DFT results

Within r2SCAN+rVV10, from the elastic constants, La2Th (I4/mmm) is found to have a longitudinal sound speed of a polycrystal of 2.77 km/s, a shear sound speed of a polycrystal of 1.63 km/s and a Debye temperature from the elastic constants of 164 K.

Within r2SCAN, from the elastic constants, Cs20Cu8Li2MoNb8Te40Ti (C2) is found to have a longitudinal sound speed of a polycrystal of 2.10 km/s, a shear sound speed of a polycrystal of 1.07 km/s and a Debye temperature from the elastic constants of 97 K.